- MgSiTeO₅ (space group No. 15): r2SCAN+rVV10 calculated energy gap 4.52 eV
- Fe₅BiBa₄O₁₃ (space group No. 186), (101̄4) slab: r²SCAN (remark: may be polar) surface energy per unit area 0.78 J/m2
- Li2Zn3P2H2 (space group I-42d): r²SCAN magnetization M 0.00 μ_B/atom
- Ru₂SrO₄ (space group No. 141): r²SCAN magnetization M 0.00 μ_B/atom